{"compound": "Cu7Sb", "space_group": "P21/m", "method": "r2SCAN", "bulk modulus [GPa]": 130}
{"compound": "BiOS", "space_group": "I4/mmm, #139", "method": "HSE06", "computed band gap [eV]": 1.1}